Calculated properties

compound, system, functional, remark, result
TiCu on Ge(111), -, r²SCAN, -, interface energy -0.31 J/m²
LaRhO3(100) (Pnma)/HfGeTe4(010) (Cmc21), -, r2SCAN+rVV10, -, work of separation 0.71 J/m²; shortest distance across 2.29 Å; interface dipole -0.09 eV
"I-42d AgInS2(110) on I-42d AgGaSe2(110), fit 2", -, r2SCAN+rVV10, -, work of separation 1.06 J/m²; shortest distance across 2.29 Å; interface dipole 0.03 eV
CdO(100) (Fm-3m)/RbSmO2(10-14) (R-3m) junction, -, r2SCAN+rVV10 with HSE06 band edges, 4f levels left out, valence offset (film less substrate) 0.38 eV; conduction offset (film less substrate) -3.62 eV
Ni2Ga3/6H-SiC(0001) metal-semiconductor junction, -, r2SCAN with HSE06 band edges, this method failed its lab check, electron barrier 1.03 eV; hole barrier 1.88 eV
TaPd2/N-terminated diamond(110) metal-semiconductor junction, -, r2SCAN with HSE06 band edges, this method failed its lab check, electron barrier 2.72 eV; hole barrier 2.58 eV
P63/mmc Ho(0001) on P6322 CaTa4O11(11-20), -, r2SCAN+rVV10 with HSE06 band edges, this method failed a lab check: a barrier's change between two metals on one substrate; 4f levels left out, electron barrier 0.56 eV; hole barrier 4.39 eV
C_Si at the ZrSi2(010)/Si(001) interface, 1.69×10¹⁴ cm⁻², HSE06, another sort of site lies lower; the contact is strongly strained; a lone dopant may differ; an idealized interface; the same calculation in r2SCAN failed its lab check, segregation energy (from the interior of Si) -0.14 eV; segregation energy (from the interior of ZrSi2) -1.51 eV; partition energy (inside ZrSi2 less inside Si) 1.37 eV